Computed values

When AuAlC2O6 (R-3) is calculated with GW (G0W0 from PBEsol), the calculated smallest direct gap is 3.563 eV.
When Co₂FeTe₄ (C2/m) is calculated with SCAN, the density of states within about 0.2 eV of the Fermi level is 0.393 states/eV per atom, the spin polarisation near the Fermi level is 28.48 % and the largest spin moment on one atom is 1.874 μB.
When SSeSn (P3m1) ((0001) in-plane biaxial strain of +2.4%) is calculated with r²SCAN+D3(BJ), the volume is 25.2 Å³ per atom.
We ran rev-vdW-DF2 on CrSSe (P3m1) and found that its lattice constant a is 3.382 Å, its lattice constant c is 5.563 Å, its density is 4.913 g/cm³, its mean distance to the nearest neighbour is 2.378 Å, its shortest distance from Se to its first shell of neighbours is 2.503 Å and its longest distance from Se to its first shell of neighbours is 2.503 Å.